{"compound": "a-SiO2 functionalized with OH at 4.1 groups/nm²", "system": "surface O atom (bonded to H and Si, and to Hf of the adsorbate; 0.3 Å below the adsorbate-free surface's top heavy atom) beside the adsorbed product of the step (O)2HfCl2* + H2O → (O)2HfCl(OH)* + HCl (earlier: HfCl4 binds at O-H and loses Cl as HCl, then the grafted group loses Cl as HCl to another O-H), coverage = 0.69/nm2", "method": "HSE06 ΔSCF on r2SCAN+rVV10 geometries", "remark": "its lab check passed, but had no case like this; one small patch, and a learned potential made the glass; the surface is metastable, as it has a lower form; the product may have lower forms", "O 1s BE (vs. E_vac of the adsorbate-free surface, one-point calibration to experiment) [eV]": 539.85, "ΔE_B(O 1s) relative to the substrate line [eV]": 1.68}
{"compound": "Al-doped antipolar orthorhombic Pbca ZrO2 with 18.8% Al on the cation sites and 4.69% charge-compensating O vacancies on the O sites", "system": "unstressed, disorder represented by a single Zr26Al6O61 quasirandom cell", "method": "HSE06 on r2SCAN+rVV10 geometries", "remark": "not checked against measurements; the polar phase is strongly distorted", "E_HOMO − E_HOMO(polar Pca2_1 phase), anion-aligned [eV]": 0.08, "CBM position referenced to the CBM of the polar Pca21 phase, using anion alignment [eV]": 0.06}
{"compound": "rutile cell of 8 TiO2 formula units with 1 O replaced with N and 1 H inserted interstitially", "system": "lowest-energy configuration found, relaxed at zero stress, space group Cm, ideal rutile axes a ≤ b, single domain, clamped, 0 K", "method": "DFT (PBEsol)", "remark": "the same calculation in r2SCAN+rVV10 missed its lab check; the cell is polar, so this may be a frozen ferroelectric's response; its symmetry isn't settled; undoped rutile TiO2 comes out much too soft", "ε_r along c between E = −1 and +1 MV/cm": 331, "polarization change ΔP along c under an applied field of 1 MV/cm [μC cm⁻²]": 29.25, "dielectric energy density at an applied field of 1 MV/cm in the c direction [J/cm³]": 13.24}
{"compound": "V–Cs pair (neutral atoms, isolated)", "system": "lowest electronic state found, relative to the separated-atom limit", "method": "scalar-relativistic MP2", "remark": "not checked against measurements; less sure, as one determinant describes the pair poorly", "energy relative to the separated atoms at R = 1.5 Å [eV]": 24.87, "energy relative to the separated atoms at R = 1.6 Å [eV]": 16.66, "energy relative to the separated atoms at R = 2.2 Å [eV]": 1.099, "energy relative to the separated atoms at R = 2.4 Å [eV]": 0.760, "energy relative to the separated atoms at R = 2.6 Å [eV]": 0.210, "energy relative to the separated atoms at R = 2.8 Å [eV]": -0.119}
{"compound": "hydrolytic B-O cleavage of B(OH)F-OSi(OH)3 (a cluster representing borosilicate glass) by liquid water", "system": "associative mechanism, in pure water, 3 extra water molecules treated explicitly", "method": "PBE0-D3(BJ)/SMD//B3LYP-D4", "remark": "this method missed its lab check; in ωB97M-V/SMD it lies below a neighboring minimum, so is no barrier from that side", "relative free energy of the second transition structure (H transfer) at 25 °C, with the sum of the isolated reactants set to zero [kJ mol⁻¹]": -1.0, "Gibbs free energy of TS3 (H transfer) relative to the separated reactants at 25 °C [kJ mol⁻¹]": 14.0}
{"compound": "Tc–Te pair (neutral atoms, isolated)", "system": "lowest electronic state found, relative to the separated-atom limit", "method": "scalar-relativistic r2SCAN", "remark": "not checked against measurements; r2SCAN's free Tc atom has a configuration that isn't the lowest in CCSD(T)", "energy relative to the separated atoms at R = 1.8 Å [eV]": 5.985, "energy relative to the separated atoms at R = 2 Å [eV]": -0.258, "energy relative to the separated atoms at R = 2.2 Å [eV]": -2.782}
{"compound": "cubic FeAl intermetallic", "space_group": "Pm-3m", "system": "[001](110) slip", "method": "RPBE on r2SCAN geometries", "remark": "not checked against measurements", "unstable stacking energy, atoms relaxed only perpendicular to the fault plane [mJ/m²]": 1369}
{"compound": "WF6 on clean RuAl(110)", "system": "coverage 1.00 per nm², reacted: split into WF4 (on Al and Ru) and 2 × F (on Al and Ru), 2 W-F bonds opened", "method": "r2SCAN+rVV10", "remark": "this method missed its lab check; other products may be lower", "reactive adsorption energy from the gas (negative if exothermic) [eV]": -2.74}
{"compound": "gas-phase reaction Ru(chd)(CO)2 + Si(CH3)(OSiH3)3 → Ru(Si(OSiH3)3)(CH3)(chd)(CO)2", "system": "second reactant: a molecular model of a methyl; surface modeled: a low-k organosilicate; chd: 1,3-cyclohexadiene", "method": "ωB97X-D3(BJ)", "Hirshfeld (stockholder) charge of ruthenium in the product [e]": 0.28}
{"compound": "amorphous InGaZnO4", "system": "In atom (with a share of the trapped electrons; neighbours O at 2.11, 2.16 and 2.34 Å; nearest metal Ga at 2.62 Å; 1.58 Å from the defect) at an O vacancy (charge 0; the missing O was bonded to 1 In, 1 Ga and 1 Zn; nearest metals In at 1.6 Å, Ga at 1.6 Å, Zn at 2.7 Å, Zn at 3.1 Å and Ga at 3.4 Å)", "method": "r2SCAN meta-GGA", "remark": "a learned potential made the glass", "excess s-electron population in the atomic sphere over that of the same atom in the absence of the defect": 0.22}
{"compound": "amorphous Al2O3 with 7.2 OH per 100 Å² of surface", "system": "reaction OH* + PhPO3H2 → C6H6O3P* + H2O (PhPO3H2 = phenylphosphonic acid), cell footprint 1.11 nm²", "method": "r2SCAN+rVV10", "remark": "not checked against measurements; one patch of a glass that a learned potential made; the slab has a lower form", "reaction energy before product desorption, relative to the separated reactants [eV]": -2.46, "reaction energy from the separated reactants to the separated products [eV]": -1.33, "energy cost of desorbing the volatile by-product [eV]": 1.13}
{"compound": "Pt(100) with a single Pt adatom", "method": "transition-state theory on r2SCAN+rVV10", "remark": "this method missed its lab check on barriers", "k_hop per path along the easiest direction (T = 25 °C) [s⁻¹]": 3.5e-07, "k_hop per path along the easiest direction (T = 100 °C) [s⁻¹]": 0.0021, "k_hop per path along the easiest direction (T = 250 °C) [s⁻¹]": 42, "k_hop per path along the easiest direction (T = 400 °C) [s⁻¹]": 10000}
{"compound": "*CH3CH2CH2CH3 → *CH3CH2CH2CH2 + *H on the Ni/Si-terminated NiSi(111) facet", "method": "optB88-vdW//rev-vdW-DF2", "remark": "the same calculation in rev-vdW-DF2 missed its lab check", "activation energy (E_a) relative to the adsorbed reactant state [eV]": 1.37, "E_TS relative to the gas-phase reactant [eV]": 0.85}
{"compound": "amorphous Ga2O3", "system": "Ga atom (neighbours O at 1.83, 1.91, 1.91, 1.92 and 2.15 Å; nearest metal Ga at 2.96 Å; 4.05 Å from the defect) at an O vacancy (charge +1; the missing O was bonded to 3 Ga; nearest metals Ga at 1.7 Å, Ga at 2.0 Å, Ga at 2.3 Å, Ga at 3.1 Å and Ga at 3.2 Å)", "method": "HSE06 on r2SCAN geometries", "remark": "a learned potential made the glass; this form is never the stable one in HSE06", "s-orbital spin population in the atom's PAW sphere [electrons]": 0.002, "p component of the local spin magnetization in the PAW sphere [electrons]": 0.002, "local d spin magnetization in the PAW sphere [electrons]": 0.000}
{"compound": "the gas-phase reaction ZrCp(NMe2)3 + NH3 → ZrCp(NH2)(NMe2)2 + HNMe2", "method": "ωB97M-V//PBE0-D3(BJ)", "remark": "not checked against measurements", "reaction enthalpy at 298 K [kJ mol⁻¹]": 0.6, "Δ_rG (298 K, 1 bar) [kJ mol⁻¹]": -7, "Δ_rG (500 K, 1 bar) [kJ mol⁻¹]": -14, "Δ_rG (700 K, 1 bar) [kJ mol⁻¹]": -21}
{"compound": "hexagonal Zr", "space_group": "P6_3/mmc", "system": "Al diffusing by the vacancy mechanism, Zr-site substitutional–vacancy pair, vacancy also on the Zr site", "method": "r2SCAN meta-GGA", "remark": "this method missed its lab check on differences between solutes", "Q with thermal equilibrium vacancies [eV]": 3.43, "activation energy for diffusion with a frozen-in vacancy concentration [eV]": 1.14}